Relaxed structures from a DFT study of Cu(acac)2 adsorbed on Al/Cu-terminated θ-CuAl2(101)

They can include metastable forms and reference structures, such as a clean host or a free molecule. Learned potentials proposed many of the starting structures, and made any amorphous part.

A slab (Al64C10Cu33H14O4), relaxed in rev-vdW-DF2 with the first 40 atoms held:
125
Lattice="14.366 0 0 -5.9777 13.0633 0 0 0 25" pbc="T T F"
Al 4.841 0.175 6
Al 9.481 1.808 6
Al -0.245 3.441 6
Al 4.395 5.074 6
Al 9.035 6.707 6
Al -0.691 8.339 6
Al 3.949 9.972 6
Al 8.589 11.605 6
Cu 0.677 1.055 6.348
Cu 5.317 2.688 6.348
Cu 9.958 4.321 6.348
Cu 0.232 5.954 6.348
Cu 4.872 7.587 6.348
Cu 9.512 9.22 6.348
Cu -0.214 10.852 6.348
Cu 4.426 12.485 6.348
Al 12.49 0.901 6.696
Al 2.764 2.534 6.696
Al 7.404 4.167 6.696
Al -2.322 5.8 6.696
Al 2.318 7.433 6.696
Al 6.958 9.066 6.696
Al -2.768 10.699 6.696
Al 1.872 12.332 6.696
Al 7.045 1.556 7.896
Al 11.685 3.189 7.896
Al 1.959 4.822 7.896
Al 6.599 6.455 7.896
Al -3.127 8.088 7.896
Al 1.513 9.721 7.896
Al 6.153 11.353 7.896
Al -3.573 12.986 7.896
Cu 4.492 1.402 8.244
Cu 9.132 3.035 8.244
Cu -0.594 4.668 8.244
Cu 4.046 6.301 8.244
Cu 8.686 7.934 8.244
Cu -1.04 9.567 8.244
Cu 3.6 11.2 8.244
Cu 8.24 12.833 8.244
Al 10.021 0.646 8.575
Al 0.273 2.282 8.617
Al 4.952 3.916 8.573
Al 9.605 5.543 8.603
Al -0.14 7.181 8.584
Al 4.503 8.808 8.584
Al 9.127 10.438 8.59
Al -0.602 12.088 8.594
Al 12.45 0.805 9.725
Al 7.38 4.138 9.746
Al -2.773 10.633 9.734
Al 2.741 2.491 9.755
Al -2.326 5.727 9.79
Al 2.301 7.396 9.751
Al 6.935 8.999 9.782
Al 1.847 12.276 9.76
Cu 8.256 1.741 10.12
Cu 3.195 5.001 10.128
Cu 7.834 6.622 10.145
Cu -1.902 8.255 10.148
Cu 7.357 11.492 10.131
Cu 2.741 9.89 10.152
Cu 3.669 0.161 10.278
Cu -1.454 3.371 10.293
Al -4.751 12.928 10.352
Al 5.73 1.588 10.491
Al 10.408 3.138 10.524
Al 0.649 4.817 10.498
Al 5.29 6.435 10.509
Al 9.925 8.019 10.506
Al 0.194 9.665 10.518
Al 4.831 11.281 10.46
Al 9.862 0.601 11.58
Al 0.366 2.233 11.604
Al 9.561 5.442 11.635
Al 9.05 10.359 11.636
Al -0.613 11.994 11.611
Al 4.895 3.9 11.658
Al -0.212 7.125 11.669
Al 4.424 8.731 11.671
Cu 7.403 0.364 12.024
Cu 12.139 1.691 11.976
Cu 2.397 3.615 12.005
Cu 7.007 5.256 12.044
Cu -2.727 6.83 12.022
Cu 1.907 8.514 12.048
Cu -3.151 11.663 11.965
Cu 6.525 10.139 12.068
Cu 7.977 12.961 12.085
Al 7.468 2.88 12.318
Al 2.361 6.125 12.326
Al 6.994 7.746 12.359
Al -2.809 9.297 12.384
Al 1.893 11.031 12.355
Al 3.184 1.372 12.602
Al -1.959 4.561 12.585
Al 5.752 12.351 12.8
O 11.276 3.622 13.74
O 2.085 0.403 13.773
O -0.581 4.516 13.827
O 4.549 1.414 13.86
H 10.146 1.521 14.933
C 11.515 3.143 14.923
H 1.556 3.564 15.028
C -0.527 3.946 14.988
H -4.872 11.305 15.021
C -3.65 13.038 14.977
C 4.599 0.917 15.053
H 6.696 0.645 15.188
C 10.375 2.409 15.549
H 9.474 3.043 15.528
H -5.701 12.786 15.507
C 3.538 0.211 15.638
C 12.755 3.268 15.561
C -4.749 12.24 15.597
C 0.795 4.033 15.678
C 5.892 1.125 15.773
H 6.127 2.2 15.803
H 1.092 5.089 15.78
H 12.879 2.825 16.547
H 10.591 2.095 16.577
H -4.548 11.993 16.646
H -2.311 12.88 16.644
H 0.789 3.549 16.662
H 5.877 0.715 16.79

A slab (Al64C10Cu33H14O4), relaxed in rev-vdW-DF2 with the first 40 atoms held:
125
Lattice="14.366 0 0 -5.9777 13.0633 0 0 0 25" pbc="T T F"
Al 4.841 0.175 6
Al 9.481 1.808 6
Al -0.245 3.441 6
Al 4.395 5.074 6
Al 9.035 6.707 6
Al -0.691 8.339 6
Al 3.949 9.972 6
Al 8.589 11.605 6
Cu 0.677 1.055 6.348
Cu 5.317 2.688 6.348
Cu 9.958 4.321 6.348
Cu 0.232 5.954 6.348
Cu 4.872 7.587 6.348
Cu 9.512 9.22 6.348
Cu -0.214 10.852 6.348
Cu 4.426 12.485 6.348
Al 12.49 0.901 6.696
Al 2.764 2.534 6.696
Al 7.404 4.167 6.696
Al -2.322 5.8 6.696
Al 2.318 7.433 6.696
Al 6.958 9.066 6.696
Al -2.768 10.699 6.696
Al 1.872 12.332 6.696
Al 7.045 1.556 7.896
Al 11.685 3.189 7.896
Al 1.959 4.822 7.896
Al 6.599 6.455 7.896
Al -3.127 8.088 7.896
Al 1.513 9.721 7.896
Al 6.153 11.353 7.896
Al -3.573 12.986 7.896
Cu 4.492 1.402 8.244
Cu 9.132 3.035 8.244
Cu -0.594 4.668 8.244
Cu 4.046 6.301 8.244
Cu 8.686 7.934 8.244
Cu -1.04 9.567 8.244
Cu 3.6 11.2 8.244
Cu 8.24 12.833 8.244
Al 10.031 0.64 8.596
Al 0.311 2.278 8.591
Al 4.98 3.9 8.568
Al 9.566 5.558 8.595
Al -0.123 7.168 8.601
Al 4.49 8.798 8.605
Al 9.139 10.448 8.584
Al -0.573 12.083 8.587
Al -2.343 5.764 9.743
Al 12.473 0.855 9.768
Al 2.736 2.482 9.781
Al 7.4 4.101 9.751
Al 2.304 7.337 9.804
Al 6.924 9.01 9.781
Al -2.79 10.678 9.75
Al 1.863 12.25 9.783
Cu 3.198 4.913 10.028
Cu -1.434 3.373 10.147
Cu -1.9 8.28 10.135
Cu 7.376 11.529 10.143
Cu 3.638 0.105 10.159
Cu 8.271 1.718 10.164
Cu 2.744 9.849 10.171
Cu 7.853 6.688 10.276
Al 5.38 6.412 10.401
Al 5.725 1.495 10.52
Al 10.374 3.124 10.514
Al 0.674 4.87 10.532
Al 9.932 8.121 10.488
Al 0.224 9.649 10.513
Al 4.824 11.296 10.517
Al -4.907 13.022 10.536
Al 9.981 0.572 11.647
Al 4.85 3.845 11.644
Al 9.576 5.461 11.593
Al -0.241 7.159 11.639
Al -0.649 11.962 11.643
Al 0.289 2.317 11.679
Al 4.469 8.722 11.721
Al 9.071 10.442 11.656
Cu 7.444 0.283 12.043
Cu 12.115 1.977 12.035
Cu 7.023 5.136 11.98
Cu 3.522 6.331 12.003
Cu -2.742 6.904 12.02
Cu 6.544 10.12 12.024
Cu -3.193 11.828 12.047
Cu 2.372 3.813 12.1
Cu 1.923 8.367 12.102
Al 12.081 4.508 12.295
Al -2.712 9.434 12.318
Al 2.809 1.331 12.352
Al 7.362 2.77 12.376
Al 1.88 10.933 12.363
Al 6.515 12.63 12.353
Al 7.47 7.923 12.59
Al 1.54 5.966 13.407
O 6.43 6.819 13.69
O 8.818 7.988 13.865
O 0.14 5.083 14.289
H 5.531 4.606 14.91
C 6.656 6.403 14.905
O 2.149 6.685 15.017
C 8.868 7.471 15.05
H 10.98 7.342 15.203
H 12.045 4.701 15.263
H 4.607 6.04 15.366
C -0.276 5.239 15.505
C 5.584 5.547 15.489
C 7.832 6.703 15.599
H -1.262 3.354 15.671
C 10.135 7.73 15.8
C -1.46 4.414 15.894
H 10.296 8.816 15.889
C 1.513 6.802 16.138
C 0.321 6.123 16.415
H 5.768 5.309 16.544
H 7.954 6.309 16.606
H 2.184 8.731 16.72
H 10.135 7.27 16.795
H -1.723 4.533 16.951
C 2.145 7.714 17.142
H 3.187 7.405 17.318
H -0.127 6.234 17.4
H 1.6 7.734 18.093

A slab (Al64C10Cu33H14O4), relaxed in rev-vdW-DF2 with the first 40 atoms held:
125
Lattice="14.366 0 0 -5.9777 13.0633 0 0 0 25" pbc="T T F"
Al 4.841 0.175 6
Al 9.481 1.808 6
Al -0.245 3.441 6
Al 4.395 5.074 6
Al 9.035 6.707 6
Al -0.691 8.339 6
Al 3.949 9.972 6
Al 8.589 11.605 6
Cu 0.677 1.055 6.348
Cu 5.317 2.688 6.348
Cu 9.958 4.321 6.348
Cu 0.232 5.954 6.348
Cu 4.872 7.587 6.348
Cu 9.512 9.22 6.348
Cu -0.214 10.852 6.348
Cu 4.426 12.485 6.348
Al 12.49 0.901 6.696
Al 2.764 2.534 6.696
Al 7.404 4.167 6.696
Al -2.322 5.8 6.696
Al 2.318 7.433 6.696
Al 6.958 9.066 6.696
Al -2.768 10.699 6.696
Al 1.872 12.332 6.696
Al 7.045 1.556 7.896
Al 11.685 3.189 7.896
Al 1.959 4.822 7.896
Al 6.599 6.455 7.896
Al -3.127 8.088 7.896
Al 1.513 9.721 7.896
Al 6.153 11.353 7.896
Al -3.573 12.986 7.896
Cu 4.492 1.402 8.244
Cu 9.132 3.035 8.244
Cu -0.594 4.668 8.244
Cu 4.046 6.301 8.244
Cu 8.686 7.934 8.244
Cu -1.04 9.567 8.244
Cu 3.6 11.2 8.244
Cu 8.24 12.833 8.244
Al 10.035 0.659 8.589
Al 0.29 2.266 8.594
Al 4.953 3.909 8.592
Al 9.607 5.557 8.575
Al -0.144 7.182 8.588
Al 4.502 8.816 8.589
Al 9.146 10.445 8.578
Al -0.635 12.074 8.573
Al 1.821 12.281 9.643
Al 2.715 2.493 9.731
Al 7.407 4.15 9.726
Al 2.309 7.369 9.732
Al -2.792 10.643 9.736
Al 12.473 0.851 9.771
Al -2.336 5.742 9.779
Al 6.951 9.016 9.755
Cu 3.183 4.991 10.132
Cu 7.842 6.627 10.143
Cu -1.895 8.253 10.146
Cu 7.401 11.524 10.137
Cu 3.644 0.131 10.208
Cu 8.28 1.77 10.214
Cu -1.449 3.351 10.157
Cu 2.757 9.923 10.21
Al 5.737 1.561 10.467
Al 10.372 3.192 10.52
Al 0.639 4.76 10.523
Al 5.295 6.404 10.484
Al 9.921 8.052 10.52
Al 0.234 9.652 10.515
Al 4.886 11.336 10.476
Al -4.884 12.997 10.535
Al 10.023 0.603 11.618
Al -0.195 7.095 11.637
Al 4.494 8.719 11.586
Al -0.609 11.945 11.555
Al 0.303 2.2 11.707
Al 4.856 3.893 11.658
Al 9.503 5.482 11.701
Al 9.091 10.386 11.651
Cu 7.485 0.252 11.886
Cu 2.352 3.594 12.021
Cu 6.985 5.246 12.009
Cu -2.732 6.879 12.046
Cu 1.955 8.442 11.977
Cu 6.579 10.14 12.032
Cu -3.184 11.771 11.977
Cu 12.103 1.981 12.056
Al 7.006 7.744 12.344
Al -2.738 9.391 12.338
Al 6.631 12.662 12.349
Al 3.355 1.411 12.415
Al 7.327 2.879 12.423
Al 12.052 4.485 12.362
Al 2.328 6.07 12.356
Al 2.633 11.188 12.402
Cu 0.628 12.001 13.689
O 4.341 1.279 13.94
O 7.039 2.3 14.109
O 3.246 10.973 14.096
H -2.727 12.025 14.62
H 5.427 9.602 14.723
O 0.304 10.368 14.725
C 4.775 0.443 14.829
H 9.27 1.052 14.89
C 7.162 1.348 14.978
H -0.868 8.139 14.992
C 3.348 10.012 14.983
C 0.896 9.343 15.176
C 6.118 0.446 15.298
C 2.303 9.192 15.377
C -2.201 12.567 15.43
C 4.723 9.83 15.543
C 8.492 1.23 15.655
H 0.532 7.26 15.697
C 0.005 8.222 15.656
H 3.013 0.088 15.97
H 2.587 8.337 15.994
H 5.062 10.781 15.982
H 8.742 2.184 16.145
H -1.741 11.836 16.106
H 0.339 12.842 16.139
H 4.768 9.037 16.299
H 8.522 0.416 16.389
H -0.369 8.461 16.666

A slab (Al64C10Cu33H14O4), relaxed in rev-vdW-DF2 with the first 40 atoms held:
125
Lattice="14.366 0 0 -5.9777 13.0633 0 0 0 25" pbc="T T F"
Al 4.841 0.175 6
Al 9.481 1.808 6
Al -0.245 3.441 6
Al 4.395 5.074 6
Al 9.035 6.707 6
Al -0.691 8.339 6
Al 3.949 9.972 6
Al 8.589 11.605 6
Cu 0.677 1.055 6.348
Cu 5.317 2.688 6.348
Cu 9.958 4.321 6.348
Cu 0.232 5.954 6.348
Cu 4.872 7.587 6.348
Cu 9.512 9.22 6.348
Cu -0.214 10.852 6.348
Cu 4.426 12.485 6.348
Al 12.49 0.901 6.696
Al 2.764 2.534 6.696
Al 7.404 4.167 6.696
Al -2.322 5.8 6.696
Al 2.318 7.433 6.696
Al 6.958 9.066 6.696
Al -2.768 10.699 6.696
Al 1.872 12.332 6.696
Al 7.045 1.556 7.896
Al 11.685 3.189 7.896
Al 1.959 4.822 7.896
Al 6.599 6.455 7.896
Al -3.127 8.088 7.896
Al 1.513 9.721 7.896
Al 6.153 11.353 7.896
Al -3.573 12.986 7.896
Cu 4.492 1.402 8.244
Cu 9.132 3.035 8.244
Cu -0.594 4.668 8.244
Cu 4.046 6.301 8.244
Cu 8.686 7.934 8.244
Cu -1.04 9.567 8.244
Cu 3.6 11.2 8.244
Cu 8.24 12.833 8.244
Al 10.036 0.644 8.584
Al 0.268 2.269 8.587
Al 4.929 3.94 8.597
Al 9.595 5.537 8.587
Al -0.118 7.172 8.605
Al 4.502 8.812 8.582
Al 9.135 10.449 8.577
Al -0.596 12.082 8.609
Al 2.722 2.501 9.633
Al -2.78 10.642 9.726
Al 12.462 0.842 9.767
Al 7.379 4.097 9.788
Al -2.34 5.751 9.761
Al 2.317 7.369 9.793
Al 6.94 9.021 9.764
Al 1.861 12.283 9.793
Cu -1.468 3.368 10.141
Cu 7.835 6.618 10.137
Cu -1.888 8.253 10.14
Cu 2.745 9.889 10.139
Cu 3.635 0.164 10.245
Cu 8.306 1.726 10.164
Cu 7.381 11.524 10.15
Al 5.828 1.526 10.311
Cu 3.18 5.016 10.297
Al 10.363 3.167 10.515
Al 0.662 4.795 10.505
Al 5.285 6.447 10.512
Al 9.93 8.033 10.508
Al 0.206 9.673 10.511
Al 4.825 11.328 10.519
Al -4.884 12.954 10.516
Al 0.208 2.198 11.569
Al 4.919 3.862 11.636
Al -0.165 7.105 11.643
Al 9.062 10.344 11.637
Al 9.959 0.578 11.676
Al 9.543 5.486 11.658
Al 4.426 8.768 11.67
Al -0.642 12.001 11.651
Cu 2.394 3.346 11.926
Cu -3.191 11.711 11.946
Cu 12.061 1.982 12.038
Cu 7.03 5.247 12.031
Cu -2.712 6.873 12.038
Cu 1.913 8.492 12.025
Cu 7.439 0.333 12.096
Cu 6.541 10.153 12.051
Al 12.073 4.487 12.345
Al 6.98 7.763 12.331
Al -2.743 9.365 12.339
Al 7.404 2.838 12.384
Al 1.898 10.984 12.358
Al 6.513 12.654 12.359
Cu 5.22 1.52 12.588
Al 2.626 6.218 12.608
Al 2.435 1.067 12.852
O 1.472 5.291 13.748
O 4.001 6.132 13.853
O 3.877 1.077 14.123
O 1.28 0.494 14.202
H 0.301 3.113 14.755
C 1.736 4.679 14.861
H 6.15 5.066 14.975
C 4.068 5.459 14.957
H 0.008 12.76 15.062
C 3.981 0.37 15.224
H 8.421 11.465 15.332
C -4.412 12.929 15.294
C 0.599 3.914 15.456
C 2.995 4.719 15.472
H -0.275 4.577 15.561
C 5.39 5.501 15.649
C 5.354 0.246 15.785
H 5.69 6.548 15.814
C -3.106 12.828 15.809
H 5.81 1.243 15.889
C -5.568 12.276 15.98
H 7.972 12.995 16.086
H 0.855 3.473 16.426
H 3.137 4.176 16.405
H 5.383 4.958 16.602
H -2.956 12.263 16.727
H -0.614 12.786 16.748
H -5.299 11.862 16.959

A slab (Al64C10Cu33H14O4), relaxed in rev-vdW-DF2 with the first 40 atoms held:
125
Lattice="14.366 0 0 -5.9777 13.0633 0 0 0 25" pbc="T T F"
Al 4.841 0.175 6
Al 9.481 1.808 6
Al -0.245 3.441 6
Al 4.395 5.074 6
Al 9.035 6.707 6
Al -0.691 8.339 6
Al 3.949 9.972 6
Al 8.589 11.605 6
Cu 0.677 1.055 6.348
Cu 5.317 2.688 6.348
Cu 9.958 4.321 6.348
Cu 0.232 5.954 6.348
Cu 4.872 7.587 6.348
Cu 9.512 9.22 6.348
Cu -0.214 10.852 6.348
Cu 4.426 12.485 6.348
Al 12.49 0.901 6.696
Al 2.764 2.534 6.696
Al 7.404 4.167 6.696
Al -2.322 5.8 6.696
Al 2.318 7.433 6.696
Al 6.958 9.066 6.696
Al -2.768 10.699 6.696
Al 1.872 12.332 6.696
Al 7.045 1.556 7.896
Al 11.685 3.189 7.896
Al 1.959 4.822 7.896
Al 6.599 6.455 7.896
Al -3.127 8.088 7.896
Al 1.513 9.721 7.896
Al 6.153 11.353 7.896
Al -3.573 12.986 7.896
Cu 4.492 1.402 8.244
Cu 9.132 3.035 8.244
Cu -0.594 4.668 8.244
Cu 4.046 6.301 8.244
Cu 8.686 7.934 8.244
Cu -1.04 9.567 8.244
Cu 3.6 11.2 8.244
Cu 8.24 12.833 8.244
Al 10.022 0.647 8.575
Al 0.273 2.282 8.616
Al 4.953 3.916 8.573
Al 9.605 5.543 8.603
Al -0.139 7.181 8.583
Al 4.504 8.808 8.584
Al 9.127 10.438 8.59
Al -0.601 12.088 8.594
Al 12.451 0.806 9.726
Al 7.381 4.137 9.747
Al -2.774 10.633 9.732
Al 2.742 2.491 9.754
Al -2.327 5.728 9.791
Al 2.301 7.396 9.75
Al 6.935 8.999 9.782
Al 1.847 12.276 9.759
Cu 8.256 1.741 10.12
Cu 3.196 5 10.128
Cu 7.835 6.622 10.146
Cu -1.901 8.255 10.147
Cu 7.357 11.493 10.132
Cu 2.741 9.89 10.152
Cu 3.669 0.161 10.278
Cu -1.454 3.372 10.292
Al -4.751 12.928 10.353
Al 5.731 1.587 10.492
Al 10.409 3.138 10.526
Al 0.65 4.818 10.496
Al 5.29 6.433 10.509
Al 9.925 8.02 10.507
Al 0.194 9.665 10.517
Al 4.832 11.281 10.46
Al 9.863 0.602 11.58
Al 0.365 2.234 11.6
Al 9.563 5.442 11.638
Al 9.051 10.36 11.638
Al -0.613 11.994 11.61
Al 4.895 3.898 11.66
Al -0.21 7.126 11.668
Al 4.425 8.731 11.671
Cu 7.404 0.364 12.023
Cu 12.139 1.693 11.978
Cu 2.399 3.614 12.003
Cu 7.008 5.256 12.045
Cu -2.726 6.831 12.023
Cu 1.908 8.514 12.048
Cu -3.15 11.663 11.963
Cu 6.526 10.139 12.068
Cu 7.978 12.961 12.087
Al 7.47 2.88 12.318
Al 2.365 6.125 12.324
Al 6.995 7.746 12.359
Al -2.809 9.298 12.385
Al 1.893 11.031 12.354
Al 3.172 1.366 12.603
Al -1.947 4.567 12.584
Al 5.753 12.351 12.8
O 11.304 3.615 13.745
O 2.055 0.431 13.786
O -0.563 4.537 13.822
O 4.544 1.385 13.855
H 10.203 1.502 14.943
C 11.555 3.138 14.926
C 2.293 0.008 14.991
C 4.588 0.891 15.05
H 1.592 3.614 15.01
C -0.496 3.968 14.981
H -4.955 11.373 15.056
H 6.678 0.56 15.17
H 9.519 3.017 15.542
H -5.738 12.881 15.537
C 3.512 0.217 15.644
C 10.425 2.392 15.558
C 12.796 3.276 15.558
C -4.801 12.308 15.624
C 0.827 4.071 15.666
C 5.892 1.064 15.76
H 6.159 2.133 15.783
H 1.11 5.13 15.77
H 12.931 2.833 16.544
H 10.651 2.08 16.585
H 0.833 3.583 16.647
H -4.601 12.063 16.674
H -2.342 12.889 16.652
H 5.873 0.66 16.778

A slab (Al64C10Cu33H14O4), relaxed in rev-vdW-DF2 with the first 40 atoms held:
125
Lattice="14.366 0 0 -5.9777 13.0633 0 0 0 25" pbc="T T F"
Al 4.841 0.175 6
Al 9.481 1.808 6
Al -0.245 3.441 6
Al 4.395 5.074 6
Al 9.035 6.707 6
Al -0.691 8.339 6
Al 3.949 9.972 6
Al 8.589 11.605 6
Cu 0.677 1.055 6.348
Cu 5.317 2.688 6.348
Cu 9.958 4.321 6.348
Cu 0.232 5.954 6.348
Cu 4.872 7.587 6.348
Cu 9.512 9.22 6.348
Cu -0.214 10.852 6.348
Cu 4.426 12.485 6.348
Al 12.49 0.901 6.696
Al 2.764 2.534 6.696
Al 7.404 4.167 6.696
Al -2.322 5.8 6.696
Al 2.318 7.433 6.696
Al 6.958 9.066 6.696
Al -2.768 10.699 6.696
Al 1.872 12.332 6.696
Al 7.045 1.556 7.896
Al 11.685 3.189 7.896
Al 1.959 4.822 7.896
Al 6.599 6.455 7.896
Al -3.127 8.088 7.896
Al 1.513 9.721 7.896
Al 6.153 11.353 7.896
Al -3.573 12.986 7.896
Cu 4.492 1.402 8.244
Cu 9.132 3.035 8.244
Cu -0.594 4.668 8.244
Cu 4.046 6.301 8.244
Cu 8.686 7.934 8.244
Cu -1.04 9.567 8.244
Cu 3.6 11.2 8.244
Cu 8.24 12.833 8.244
Al 10.014 0.646 8.573
Al 0.294 2.28 8.602
Al 4.971 3.923 8.57
Al 9.585 5.537 8.599
Al -0.135 7.184 8.578
Al 4.498 8.807 8.579
Al 9.121 10.443 8.58
Al -0.611 12.086 8.593
Al 12.456 0.827 9.687
Al 2.771 2.508 9.745
Al 2.303 7.399 9.748
Al -2.787 10.628 9.718
Al 7.386 4.112 9.766
Al -2.352 5.766 9.754
Al 6.932 8.991 9.758
Al 1.834 12.269 9.764
Cu 8.267 1.722 10.131
Cu 3.21 5.007 10.12
Cu 7.836 6.614 10.145
Cu -1.892 8.252 10.14
Cu 7.373 11.51 10.147
Cu 3.611 0.148 10.248
Cu -1.47 3.448 10.235
Cu 2.738 9.89 10.153
Al 5.723 1.546 10.52
Al 10.371 3.171 10.522
Al 0.666 4.887 10.473
Al 5.295 6.414 10.504
Al 9.941 8.003 10.501
Al 0.188 9.682 10.512
Al 4.835 11.256 10.503
Al -4.907 12.937 10.534
Al 0.348 2.324 11.45
Al 9.956 0.551 11.563
Al 9.061 10.327 11.614
Al -0.647 12.009 11.616
Al 4.898 3.867 11.662
Al 9.573 5.46 11.662
Al -0.208 7.148 11.683
Al 4.422 8.706 11.661
Cu 12.106 1.87 11.893
Cu -3.188 11.694 11.944
Cu 7.442 0.347 12.037
Cu 2.409 3.626 11.982
Cu 7.014 5.239 12.044
Cu -2.707 6.833 12.031
Cu 1.899 8.516 12.047
Cu 6.537 10.077 12.027
Al 7.443 2.852 12.339
Al 2.403 6.141 12.319
Al -2.77 9.331 12.349
Al 6.445 12.534 12.333
Al 6.992 7.719 12.354
Al 1.85 11.014 12.358
Al 2.722 1.268 12.672
Al -1.876 4.619 12.655
Cu -0.492 1.125 13.436
O 4.107 1.237 13.912
O 11.445 3.622 13.875
O -0.46 4.601 13.882
O 1.494 0.636 14.066
H 10.246 1.417 14.681
H 1.918 3.713 14.686
C 11.869 2.792 14.769
C -0.202 3.703 14.773
H 6.282 0.091 14.938
C 4.216 0.564 15.006
H 8.819 11.374 14.961
C -1.124 2.681 15.114
C -4.135 12.948 15.089
C 10.823 1.967 15.444
C 1.122 3.804 15.452
C 5.569 0.569 15.636
C -2.829 12.899 15.567
C -5.224 12.132 15.699
H 5.913 1.607 15.758
H 1.232 4.806 15.894
H 8.258 12.754 15.907
H -0.871 2.039 15.96
H 10.115 2.636 15.957
H 11.249 1.257 16.163
H 1.26 3.035 16.223
H -2.629 12.285 16.443
H 5.588 0.047 16.599
H -4.9 11.627 16.615
